Simulation summary

HSE06 ΔSCF on r2SCAN+rVV10 geometries run on hydroxylated wurtzite ZnO(101̄0) with 3.0 on-top OH, 3.0 μ-OH and 3.0 H₂O per square nanometre, O atom (in CHO2; bonded to C, and to Zn of the surface) of reacted HCOOH (split into CHO2 (on Zn) and H (on O)), coverage 0.75 per nm² (remark: other products may be lower) finished: BE(O 1s) relative to E_vac of the surface prior to adsorption (single-line experimental calibration) = 536.53 eV, O 1s core-level shift with respect to the substrate line = 1.58 eV
HSE06 ΔSCF on r2SCAN+rVV10 geometries run on hydroxylated (1̄11) surface of monoclinic HfO₂ with 2.3 terminal and 2.3 bridging OH groups per nm², surface O atom (bonded to 3 Hf, and to Ge of the adsorbate; 1.4 Å below the adsorbate-free surface's top heavy atom) beside reacted GeCl4 (split into Cl3Ge (on Hf and O) and Cl (on Hf)), coverage 0.76 per nm² (remark: its lab check passed, but had no case like this; other products may be lower) finished: BE(O 1s) relative to E_vac of the surface prior to adsorption (single-line experimental calibration) = 535.74 eV, O 1s core-level shift with respect to the substrate line = 0.54 eV